First-principles data

Within PBEsol, ScGeS (P4/nmm) (lattice fixed to that of YGeS) is found to have a ρ_0λ along c of 75.38 10⁻¹⁶ Ω m². the gallium aluminum phosphide Ga2AlP3 (I-4m2) was studied in PBEsol, where its cell volume per atom equals 20.2 Å³/atom. Within PET-OMat-S (machine-learned potential), Al4N3P (P3m1) (remark: without LO-TO splitting) is found to have a highest Γ-point phonon frequency of 740 1/cm. Within SOGGA11, MoHfSi2C4 (P3m1) ((0001) biaxial strain, ε = -2%) is found to have a cell volume per atom of 12.0 Å³/atom. Within PBEsol, barium antimonate (BaSb2O6) (Pbam) is found to have a m_h* (harmonic average over directions) of 1.419 m_0, a Voigt–Reuss–Hill shear modulus of 72.62 GPa, an E_VRH of 183.5 GPa, a ν (Hill average) of 0.264 and an aggregate compressional wave velocity V_P of 5.924 km s⁻¹. Within PET-OMAD-S (machine-learned potential), SnCd3SeTe3 (R3m) (lattice fixed to that of Cd3ZnSeTe3) (remark: without LO-TO splitting) is found to have a highest Γ-point phonon frequency of 191 1/cm. Within PBEsol, LiNa2H2At (I4/mmm) is found to have an average high-frequency dielectric constant of 4.284, a polarization-averaged long-wavelength refractive index of 2.070 and a n_e − n_o of -0.068. HfPt2Au (P4/mmm) (on the lattice of HfPt2Ni) was studied in LDA, where its density of electronic states g(E) within roughly 0.2 eV on either side of the Fermi level equals 1.084 states/eV per atom and its average v_F equals 2.081 10⁵ m/s.